Computed values

a-SiO₂ (4.1 F/nm²), etch step (*O)SiF3 + HF(g) + NH3(g) → *OH + NH3(g) + SiF4(g) (HF breaking the last Si-O back bond, with NH3 as the proton's relay; once the site has reacted with 2 HF), at the Si that starts bonded to F at 1.56, F at 1.57, F at 1.57 and O at 1.60 Å, whose 1.60 Å bond breaks, 1.45 nm² cell
functional: HSE06-D3(BJ)//r2SCAN+rVV10
remark: not checked against measurements; one patch of a glass that a learned potential made; one site of one small amorphous model; the surface is metastable, as it has a lower form
net energy change from isolated reactants to isolated products: 0.02 eV
energy change on forming the adsorbed products from the separated reactants: -0.73 eV
energy required to desorb both gaseous products: 0.75 eV

nitrogen loss from adsorbed HfNBr (HfNBr* → HfBr* + N*) on the Hf/N-terminated HfN(100) slab
functional: RPBE//rev-vdW-DF2
remark: this method puts whole depositions too far uphill
reaction energy with each species adsorbed separately: 2.85 eV

amorphous Si₃N₄ surface terminated with 4.3 NH₂ and 4.3 NH per nm², etch step (*N)3Si(NH2) + HF(g) → (*N)2SiF(NH2) + *NH (HF breaking the Si-N back bond, with a neighbouring group of the surface as the proton's relay), at the Si that starts bonded to N at 1.72, N at 1.75, N at 1.77 and N at 1.77 Å, whose 1.77 Å bond breaks, 1.16 nm² cell
functional: RPBE//r2SCAN+rVV10
remark: not checked against measurements; its edge-sharing tetrahedra may be unusually reactive; one patch of a glass that a learned potential made; one site of one small amorphous model; the surface is metastable, as it has a lower form
ΔE (separated reactants → product): -0.61 eV

reaction Ni(Me-amd)* → Ni* + Me-amd* on Si-terminated NiSi2(111) precovered with 5.2 Cl per nm², 1.15 nm² cell, Me-amd: N,N'-dimethylacetamidinate
functional: rev-vdW-DF2
remark: this method puts whole depositions too far uphill
reaction energy with each species adsorbed separately: -0.09 eV

surface dissociation step CH₃CH₂NH₂* + * → CH₂CH₂NH₂* + H* on Co/Si-terminated CoSi₂(110)
functional: rev-vdW-DF2
remark: not checked against measurements
reaction energy with each species adsorbed separately: -0.01 eV

reaction Al(iPr-amd)I* → AlI* + iPr-amd* on Al-terminated Ni2Al3(10-11), iPr-amd: N,N'-diisopropylacetamidinate
functional: optB88-vdW//rev-vdW-DF2
remark: this method puts whole depositions too far uphill
reaction energy with each species adsorbed separately: -0.13 eV

the reaction HCOOH* → CHOH* + O* on Ir(111) precovered with 3.1 acac per nm², 1.61 nm² cell, acac: acetylacetonate
functional: RPBE//rev-vdW-DF2
remark: not checked against measurements; the layer rearranges into a lower form than its reference; the layer has a lower arrangement that the search missed; the search may have missed a lower arrangement of the layer
reaction energy with each species adsorbed separately: 2.29 eV

the reaction H2* → 2 H* on Al/Co-terminated CoAl(110) precovered with 3.3 N(CH3)2 per nm², 0.91 nm² cell
functional: optB88-vdW//rev-vdW-DF2
remark: not checked against measurements
reaction energy with each species adsorbed separately: -1.26 eV

Ti(CH₂)(CH₃)* → Ti(CH₃)* + CH₂* on the Si/Ti-terminated C54-TiSi₂(131) surface, indexed with a < b < c
functional: r2SCAN+rVV10//rev-vdW-DF2
remark: this method puts whole depositions too far uphill
reaction energy with each species adsorbed separately: 0.30 eV

decomposition of adsorbed RuCl(CO) to adsorbed RuCl and adsorbed CO on Al/Ru-terminated RuAl(110)
functional: rev-vdW-DF2
remark: this method puts whole depositions too far uphill
reaction energy with each species adsorbed separately: -0.28 eV

the reaction Ru(tmm)(CO)3* + O* → Ru(CO)3* + CH2C(CH2)CH2O* on Ru(10-11), tmm: trimethylenemethane
functional: RPBE//rev-vdW-DF2
remark: this method puts whole depositions too far uphill; a ligand is bound by another atom than usual
reaction energy with each species adsorbed separately: 0.63 eV

CH₂CC* → CHCC* + H* on the Al-terminated D0₂₃ ZrAl₃(110) surface
functional: r2SCAN+rVV10//rev-vdW-DF2
remark: not checked against measurements
reaction energy with each species adsorbed separately: 0.01 eV

porous organosilicate glass (SiCOH) with two methyl groups to three Si (modelled as Si27C18O45H54), reaction Si-CH3 + CH3OH → Si-OCH3 + CH4 of one molecule with one Si-CH3 bond, at one 1.83 Å bond picked as typical, with the attacked Si bonded to 3 O and 1 C, and the leaving C to 3 H and 1 Si at angles of 110°, 110° and 112° to the bond
functional: PBE0-D3(BJ) on r2SCAN+rVV10 geometries
remark: the same calculation in r2SCAN+rVV10 missed its lab check on reaction energies; the glass is a bond-switching model
reaction energy ΔE (from the isolated molecule and bare glass, byproduct released as gas, negative if favorable): -1.11 eV

the reaction CCCHC(CF)O* → CCCHC(C)O* + F* on Al/Cu-terminated θ-CuAl2(101)
functional: optB88-vdW//rev-vdW-DF2
remark: not checked against measurements
reaction energy with each species adsorbed separately: -2.03 eV

*Mo(NH₂)(HI)I₂ → *Mo(NH₂)I₂ + *HI on β-Mo₂N(001) (Mo/N-terminated)
functional: RPBE//rev-vdW-DF2
remark: this method puts whole depositions too far uphill; close to its periodic image, so may depend on the cell's size; the program warned about an electronic state
reaction energy with each species adsorbed separately: -0.40 eV

splitting of chemisorbed AlFI₂ into adsorbed AlI₂ and a fluorine adatom on Al-terminated NiAl(100)
functional: RPBE//rev-vdW-DF2
remark: this method puts whole depositions too far uphill; an adsorbate has partly split
reaction energy with each species adsorbed separately: 0.02 eV